Calculated properties

the gas-phase reaction e + SiHF → SiH + F⁺ + 2e was studied in r2SCAN-D4//ωB97X-D3(BJ) (remark: not checked against measurements), where its minimum energy thermochemically required for the reaction at 0 K equals 23.57 eV.
the gas-phase dissociative ionization e⁻ + AsH2(NEt2) → AsH2 + NEt2⁺ (rearranged) + 2 e⁻ was studied in CCSD(T)//ωB97X-D3(BJ) (remark: not checked against measurements), where its minimum energy thermochemically required for the reaction at 0 K equals 7.36 eV.
Within B2GP-PLYP-D3(BJ)//ωB97X-D3(BJ), the gas-phase dissociative electron attachment e⁻ + Si(vinyl)F → Si(vinyl)⁻ + F (remark: not checked against measurements) is found to have a minimum energy thermochemically required for the reaction at 0 K of 5.23 eV.
the gas-phase dissociative electron attachment e⁻ + MoCpBr → MoCp + Br⁻ was studied in PBE0-D3(BJ)//ωB97X-D3(BJ) (remark: not checked against measurements), where its minimum energy thermochemically required for the reaction at 0 K equals 1.42 eV.
Within r2SCAN-D4//ωB97X-D3(BJ), the electron-attachment-induced cleavage of vapor-phase TaOF3 into neutral TaF3 and the atomic oxygen anion (remark: not checked against measurements) is found to have a minimum energy thermochemically required for the reaction at 0 K of 6.76 eV.
Within B2GP-PLYP-D3(BJ)//ωB97X-D3(BJ), the gas-phase dissociative electron attachment e⁻ + RuF2(OH) → RuF(OH)⁻ + F (remark: not checked against measurements) is found to have a minimum energy thermochemically required for the reaction at 0 K of 1.69 eV.
electron-attachment-induced SiCl3 loss from gas-phase Co(SiCl3)(CO)2 giving Co(CO)2⁻ was studied in B2GP-PLYP-D3(BJ)//ωB97X-D3(BJ) (remark: not checked against measurements; a ground state's spin is unsure), where its minimum energy thermochemically required for the reaction at 0 K equals 1.79 eV.
Within PBE0-D3(BJ)//ωB97X-D3(BJ), the gas-phase dissociative electron attachment e⁻ + InH(OMe)2 → In(OMe)2⁻ + H (remark: not checked against measurements) is found to have a minimum energy thermochemically required for the reaction at 0 K of 0.25 eV.
Within PBE0-D3(BJ)//ωB97X-D3(BJ), the gas-phase dissociative ionization e⁻ + MoCpMe → MoCp⁺ + CH3 + 2 e⁻ (remark: not checked against measurements) is found to have a minimum energy thermochemically required for the reaction at 0 K of 8.77 eV.
Within B2GP-PLYP-D3(BJ)//ωB97X-D3(BJ), the gas-phase dissociative ionization e⁻ + Ru(acac)(cod) → Ru(acac)⁺ + cod + 2 e⁻ (acac: acetylacetonato, cod: 1,5-cyclooctadiene) (remark: not checked against measurements) is found to have a minimum energy thermochemically required for the reaction at 0 K of 10.72 eV.
Within r2SCAN-D4//ωB97X-D3(BJ), the gas-phase dissociative electron attachment e⁻ + TeH(tBu) → TeH + tBu⁻ (remark: not checked against measurements) is found to have a minimum energy thermochemically required for the reaction at 0 K of 1.97 eV.
Within B2GP-PLYP-D3(BJ)//ωB97X-D3(BJ), the gas-phase ion-pair formation e⁻ + Si(tBu)F2 → Si(tBu)F⁺ + F⁻ + e⁻ (remark: not checked against measurements) is found to have a minimum energy thermochemically required for the reaction at 0 K of 9.87 eV.
Within ωB97M-V//ωB97X-D3(BJ), the gas-phase ion-pair formation e⁻ + Zr(SH)4 → Zr(SH)3⁺ + SH⁻ + e⁻ (remark: not checked against measurements) is found to have a minimum energy thermochemically required for the reaction at 0 K of 8.55 eV.
the gas-phase ion-pair formation e⁻ + Mo(EtCp)H2 → MoH2⁺ (rearranged) + EtCp⁻ + e⁻ was studied in r2SCAN-D4//ωB97X-D3(BJ) (remark: not checked against measurements), where its minimum energy thermochemically required for the reaction at 0 K equals 8.96 eV.
Within CCSD(T)//ωB97X-D3(BJ), the gas-phase dissociative ionization e⁻ + AsEt → As⁺ + C2H5 + 2 e⁻ (remark: not checked against measurements; an atom's spin-orbit lowering may be too small) is found to have a minimum energy thermochemically required for the reaction at 0 K of 11.94 eV.
Within ωB97M-V//ωB97X-D3(BJ), the gas-phase ion-pair dissociation e⁻ + GaHF2 → GaF2⁺ + H⁻ + e⁻ (remark: not checked against measurements) is found to have a minimum energy thermochemically required for the reaction at 0 K of 11.87 eV.
Within ωB97M-V//ωB97X-D3(BJ), the gas-phase dissociative ionization e⁻ + PH2(NEt2) → PH(NEt2)⁺ + H + 2 e⁻ (remark: not checked against measurements) is found to have a minimum energy thermochemically required for the reaction at 0 K of 9.55 eV.
Within B2GP-PLYP-D3(BJ)//ωB97X-D3(BJ), the gas-phase dissociative electron attachment e⁻ + ZnMe(OH) → Zn(OH) + CH3⁻ (remark: not checked against measurements) is found to have a minimum energy thermochemically required for the reaction at 0 K of 3.21 eV.
Within CCSD(T)//ωB97X-D3(BJ), the gas-phase ion-pair dissociation e⁻ + NbF2Cl → NbF2⁺ + Cl⁻ + e⁻ (remark: not checked against measurements) is found to have a minimum energy thermochemically required for the reaction at 0 K of 8.97 eV.
the gas-phase dissociative ionization e⁻ + GeH3(SiH3) → GeH2(SiH3) + H⁺ + 2 e⁻ was studied in PBE0-D3(BJ)//ωB97X-D3(BJ) (remark: not checked against measurements), where its minimum energy thermochemically required for the reaction at 0 K equals 16.98 eV.
Within B2GP-PLYP-D3(BJ)//ωB97X-D3(BJ), the gas-phase dissociative ionization e⁻ + InH(NEt2) → InH + NEt2⁺ (rearranged) + 2 e⁻ (remark: not checked against measurements) is found to have a minimum energy thermochemically required for the reaction at 0 K of 6.19 eV.
the gas-phase reaction e + SiH(OH) → Si(OH) + H⁺ + 2e was studied in ωB97M-V//ωB97X-D3(BJ) (remark: not checked against measurements), where its minimum energy thermochemically required for the reaction at 0 K equals 16.62 eV.
the gas-phase dissociative ionization e⁻ + Ni(CO)3(thf) → Ni(CO)3⁺ + THF + 2 e⁻ (thf: tetrahydrofuran) was studied in PBE0-D3(BJ)//ωB97X-D3(BJ) (remark: not checked against measurements; the double hybrid and the other functionals disagree), where its minimum energy thermochemically required for the reaction at 0 K equals 8.23 eV.
the gas-phase dissociative ionization e⁻ + SOF2 → SF2⁺ + O + 2 e⁻ was studied in ωB97M-V//ωB97X-D3(BJ) (remark: not checked against measurements), where its minimum energy thermochemically required for the reaction at 0 K equals 15.48 eV.
Within B2GP-PLYP-D3(BJ)//ωB97X-D3(BJ), the electron-attachment-induced cleavage of vapor-phase C2H3Cl into neutral CHClCH and the atomic hydrogen anion (parent molecule: chloroethylene) (remark: not checked against measurements) is found to have a minimum energy thermochemically required for the reaction at 0 K of 4.21 eV.
the gas-phase ion-pair dissociation e⁻ + BCl3(NH3) → BCl2(NH3)⁺ + Cl⁻ + e⁻ was studied in PBE0-D3(BJ)//ωB97X-D3(BJ) (remark: not checked against measurements), where its minimum energy thermochemically required for the reaction at 0 K equals 7.01 eV.
Within B2GP-PLYP-D3(BJ)//ωB97X-D3(BJ), the gas-phase ion-pair formation e⁻ + Ti(NMe2) → Ti⁺ + NMe2⁻ + e⁻ (remark: not checked against measurements; a ground state's spin is unsure) is found to have a minimum energy thermochemically required for the reaction at 0 K of 9.10 eV.
Within B2GP-PLYP-D3(BJ)//ωB97X-D3(BJ), F-atom loss on electron ionization of gaseous HfF4 (products: HfF3⁺ + F + 2 e⁻) (remark: not checked against measurements) is found to have a minimum energy thermochemically required for the reaction at 0 K of 14.97 eV.
Within r2SCAN-D4//ωB97X-D3(BJ), the gas-phase dissociative electron attachment e⁻ + RuBr2(CO) → RuBr2⁻ + CO (remark: not checked against measurements) is found to have a minimum energy thermochemically required for the reaction at 0 K of -0.78 eV.
the gas-phase ion-pair formation e⁻ + SiEt(OMe)3 → Si(OMe)3⁺ + C2H5⁻ + e⁻ was studied in PBE0-D3(BJ)//ωB97X-D3(BJ) (remark: not checked against measurements), where its minimum energy thermochemically required for the reaction at 0 K equals 10.34 eV.
Within B2GP-PLYP-D3(BJ)//ωB97X-D3(BJ), the gas-phase dissociative ionization e⁻ + Ir(hfac)(cod) → Ir(cod) + hfac⁺ (rearranged) + 2 e⁻ (cod: 1,5-cyclooctadiene, hfac: hexafluoroacetylacetonato) (remark: not checked against measurements) is found to have a minimum energy thermochemically required for the reaction at 0 K of 15.68 eV.
Within PBE0-D3(BJ)//ωB97X-D3(BJ), electron ionization of gaseous RuH2(PF3)4 with neutral loss of RuH2(PF3)3 to leave PF3⁺ and 2 free electrons (remark: not checked against measurements) is found to have a minimum energy thermochemically required for the reaction at 0 K of 13.14 eV.